PBE0-D3(BJ)/SMD//B3LYP-D4 predicts that the aqueous cleavage of the Si-O bond of Si(OH)2F-OSi(OH)3 (a cluster model of SiO2) by two HF (3 further explicit waters, etchant at 1 mol/L, its parts already together, associative path) (remark: this method missed its lab check) has a Gibbs energy of the reactant complex relative to the separated reactants (25 °C) of 12.8 kJ/mol, a Gibbs energy of the first transition state relative to the separated reactants (Si-F forms and H transfer, 25 °C) of 39.9 kJ/mol, a Gibbs energy of the first intermediate relative to the separated reactants (adduct, 25 °C) of 21.3 kJ/mol, a Gibbs energy of the second transition state relative to the separated reactants (H transfer, 25 °C) of 38.7 kJ/mol, a Gibbs energy of the second intermediate relative to the separated reactants (adduct, 25 °C) of 39.0 kJ/mol and a Gibbs energy of the product complex relative to the separated reactants (25 °C) of 5.7 kJ/mol.
LAK with a full core hole on r2SCAN geometries predicts that an O atom (of a hydroxyl; neighbours Ga at 1.96 Å (which has 5 O), In at 2.09 Å (6 O); H at 1.008 Å; 1.01 Å from the defect) at interstitial H (charge +1; as a hydroxyl; nearest metals Ga at 2.5 Å, Ga at 2.7 Å, In at 2.7 Å, In at 2.7 Å and Ga at 2.8 Å) in non-crystalline In-Ga oxide of metal composition In:Ga = 1:1 (1 eV broadening applied, energy calibrant: measured ZnO peak) (remark: not checked against measurements; a learned potential made the glass) has a peak cross-section of the O K-edge absorption (1st of 2 peaks) of 0.89 Mb and a peak cross-section of the O K-edge absorption (2nd of 2 peaks) of 1.20 Mb.
HSE06 (partly with r2SCAN force constants) + T-matrix and Boltzmann transport predicts that As_O in rock salt magnesia (q = -1, defect density 1×10²⁰ cm⁻³, without phonon-carrier scattering) (remark: the same calculation in r2SCAN missed its lab check on dopants that give free carriers; the defect's scattering is probably a little low) has a mean phonon-defect scattering rate from the force-constant change alone (2 THz) of 0.42 ns⁻¹, a mean phonon-defect scattering rate from the force-constant change alone (3 THz) of 3.3 ns⁻¹, a mean phonon-defect scattering rate from the force-constant change alone (4 THz) of 22 ns⁻¹, a mean phonon-defect scattering rate from the force-constant change alone (6 THz) of 440 ns⁻¹, a mean phonon-defect scattering rate from the force-constant change alone (8 THz) of 190 ns⁻¹ and a mean phonon-defect scattering rate from the force-constant change alone (12 THz) of 280 ns⁻¹.
PBEsol on HSE06 geometries gives V_O in α-quartz germanium oxide (P3121, #152) (charge +1, spin 1/2, about C1 symmetry, nucleus: O with 2 Ge at 1.74 to 1.77 Å, 1.77 Å from the atom with the most spin, the higher in isotropic coupling's size of 2 such) (remark: this charge is never the stable one) an isotropic ¹⁷O hyperfine coupling a of -106 MHz, an axial ¹⁷O hyperfine coupling b (A∥ = a + 2b) of -12.3 MHz, a quadrupole coupling eQVzz/h of ¹⁷O of -7.79 MHz and a net spin on the atom (in its Voronoi cell) of 0.087 electrons.
r2SCAN+rVV10 predicts that one CO molecule on a freestanding h-BN monolayer with one hydrogen-passivated nanopore (a six-atom hexagon removed, 6 rim atoms, one H per rim atom) has a zero-point correction to the energy relative to the free gas (at the transition state for passing through) of 0.042 eV.
RPBE//r2SCAN+rVV10 predicts that the reaction Zr* + 4 F* + 3 HI(g) → Zr vacancy + ZrFI3(g) + 3 HF(g) at a top Zr atom (originally bonded to 6 F) on (100) surface of β-ZrF4 (1.54 nm² surface cell) (remark: r2SCAN+rVV10 missed its lab check on which materials etch) has an overall reaction energy per atom removed of 1.72 eV.
r2SCAN gives Gd-substituted wurtzite GaN (33.3% cation-site substitution) (cell and ions relaxed to zero stress, one Ga32Gd16N48 SQS cell, single ferroelectric domain) (remark: the same calculation in r2SCAN+rVV10 missed its lab check) a piezoelectric constant d33 of 13.1 pm/V, a piezoelectric constant d31 of -6.2 pm/V, a piezoelectric constant d15 of -6.1 pm/V and a piezoelectric constant d33,f of a clamped film (along c) of 6.83 pm/V.
HSE06 on r2SCAN geometries predicts that a Zn atom (bonded to 4 O at 1.87 to 2.05 Å) in a-InGaZnO (In:Ga:Zn = 3:1:2) (melt-quench model no. 6, without defects) (remark: such values missed their lab check; a learned potential made the glass) has a quadrupole coupling C_Q of ⁶⁷Zn of -26.9 MHz.
CCSD(T)//ωB97X-D3(BJ) gives the reaction OCH2CF3(g) + e⁻ → CF3CH2(g) + O⁻(g) (parent molecule: 2,2,2-trifluoroethoxyl radical) (remark: not checked against measurements) a thermochemical threshold energy at 0 K of 2.42 eV.
r2SCAN+rVV10 gives acetylacetone (enol) adsorbed on fluorinated bixbyite In2O3(111), with 3.4 bridging F per nm² (associative (non-dissociative) adsorption at 0.56 nm⁻²) (remark: at best metastable, as a reacted form is lower in r2SCAN+rVV10; a bond of the surface opens) a net Bader charge on the adsorbate of 0.06 e and a vacuum level shift on adsorption of -0.79 eV.
PBE0-D3(BJ)/SMD//B3LYP-D4 with no outer waters gives the aqueous conversion of [Ge(OH)3(H2O)2]⁺ (trigonal bipyramidal, singlet) to [Ge(OH)3(H2O)3]⁺ (octahedral, singlet) (balanced by liquid water) (remark: not checked against measurements) a standard Gibbs energy change at 25 °C of 23.7 kJ/mol.
a collision-limit estimate on CCSD(T)//PBE0-D3(BJ) gives the gas-phase reaction Co(acac)(C4H6) → Co(acac) + butadiene (C4H6: butadiene, acac: acetylacetonato) (remark: not checked against measurements; a ground state's spin is unsure; a large T1 diagnostic; the program warned about an electronic state) a log10 of an upper bound on the high-pressure rate constant in s⁻¹ (200 °C) of -8.3, a log10 of an upper bound on the high-pressure rate constant in s⁻¹ (300 °C) of -3.5 and a log10 of an upper bound on the high-pressure rate constant in s⁻¹ (400 °C) of -0.1.
r2SCAN predicts that an interstitial O2 molecule in amorphous In-Zn oxide (In:Zn = 1:3) (at a site beside a void where it rests at charge 0 as a triplet O2 molecule, with O bonded to Zn at 2.36 Å, and O bonded to Zn at 2.31 Å) (remark: a learned potential made the glass; not checked against measurements, and a related check on crystals missed; one site in one model) has a transition level below conduction band (-1/-2) of 0.32 eV.
r2SCAN predicts that the (Si_Zr + H_i) complex in monoclinic zirconium oxide (P21/c, #14) (charge -1, C1 symmetry, local vibrational mode: the 5th highest of 6, a bend or wag of H across its bond to Si) has an isotope shift of the harmonic wavenumber (³⁰Si in place of ²⁸Si at the defect's Si) of -1.6 cm-1.
r2SCAN gives a Ga atom (bonded to 5 O; 2.78 Å from the defect) at interstitial H (charge +1; as a hydroxyl; nearest metals Ga at 2.4 Å, Ga at 2.4 Å, Ga at 2.7 Å, Ga at 2.8 Å and Ga at 3.0 Å) in non-crystalline In-Ga oxide of metal composition In:Ga = 1:2 (remark: such values missed their lab check; a learned potential made the glass; includes a lasting rearrangement of the glass) a quadrupole coupling C_Q of ⁷¹Ga of 22.2 MHz and a field-gradient asymmetry η of 0.24.
HSE06 (partly with r2SCAN force constants) + T-matrix gives Fe_i in diamond (carbon) (neutral defect with 2 unpaired electrons) (remark: not checked against measurements; leaves out scattering by the defect's spin or reorientation; from a small supercell, whose images affect the defect strongly) a resonant phonon-scattering frequency of 5.9 THz.
RPBE//rev-vdW-DF2 predicts that the reaction CH3C(C)CCH2* → CH3CC* + CH2C* on Ru/Si-terminated CsCl-type RuSi(110) (remark: not checked against measurements) has a reaction energy (each species adsorbed separately) of 0.43 eV.
r2SCAN+rVV10 gives the reaction WF4* → WF3* + F* (further dissociation; following WF6 → WF5* + F* and then WF5* → WF4* + F*; the grafted W is bonded to four Mo of the surface) on clean Mo(110) (1.12 nm² surface cell) (remark: not checked against measurements) an activation barrier of 0.67 eV and a reverse barrier of 0.47 eV.
r2SCAN+rVV10 predicts that a Pca2_1 HfO2 (101) slab in vacuum (8 cation layers) (polar c axis, 36 Å² surface cell with 4 H2O adsorbed per face and 1 H⁺ moved from the P+ face to the P− face) (remark: not checked against measurements) has a mean bond length of OH bound to 3 cations (at the polarization's positive face) of 2.25 Å, a mean Bader charge of OH bound to 3 cations (at the polarization's positive face) of -0.68 e and a mean Bader charge of H2O bound to no cations (at the polarization's positive face) of 0.01 e.
harmonic transition-state theory on r2SCAN+rVV10//rev-vdW-DF2 predicts that the reaction RuO3(OH)* + H* → RuO3* + H2O* on Ru(10-11) (remark: the same calculation in rev-vdW-DF2 missed its lab check on barriers; the saddle is only one stage's, and another may be higher; the barrier may be far too high, as the path may not begin at the reactant's lowest pose; the path may not begin at the reactant's pose; DFT didn't follow the whole path) has a log10 of the backward rate constant in s⁻¹ (300 °C, per site at unit coverages) of 8.3.
optB88-vdW on rev-vdW-DF2 geometries gives an ordered monolayer of the thiol C4H10S (R-SH → RS* + H*, R = butyl, H* on a surface anion) on bare wurtzite ZnO(10-10) (2.98 molecules per nm², 1 per cell) (remark: not checked against measurements) a reaction energy per molecule (from the uncoated surface and the gas, negative if favourable) of -2.34 eV.
HSE06 on r2SCAN geometries predicts that a Zn atom (bonded to 4 O; 3.20 Å from the defect) at interstitial H (charge -1; as a hydroxyl; nearest metals In at 2.5 Å, Zn at 2.7 Å, Zn at 2.7 Å, Zn at 2.7 Å and Zn at 2.7 Å) in a-InGaZnO (In:Ga:Zn = 1:1:4) (remark: such values missed their lab check; a learned potential made the glass; metals trap two of the electrons, and in HSE06 such forms are almost never as stable as charge +1; includes a lasting rearrangement of the glass) has a quadrupole coupling C_Q of ⁶⁷Zn of 15.3 MHz.
a collision-limit estimate on ωB97M-V//PBE0-D3(BJ) predicts that the gas-phase reaction Mg(acac)2(NCMe) → Mg(acac)2 + MeCN (NCMe: acetonitrile, acac: acetylacetonato) (remark: not checked against measurements; at the collision or kT/h limit) has a log10 of an upper bound on the high-pressure rate constant in s⁻¹ (200 °C) of 13.0.
LC-ωPBE-D3(BJ)/SMD//B3LYP-D4 with no outer waters predicts that the aqueous half-reaction [MoOF3(HF)(H2O)] + H⁺ + e⁻ ⇌ [MoF4(H2O)2] (remark: the same calculation in ωB97M-V/SMD missed its lab check; the method's mean absolute error on like measurements is 0.44 V; a structure keeps a stray imaginary mode) has a standard reduction potential vs SHE of 0.49 V.